Task: estimate the r2SCAN+rVV10 result for Ni substituting for Ge (Ni_Ge) (site 1 of 2) in Y8Ge5Te in I-4 (1 in 10).
Answer: substitution energy 2.0 eV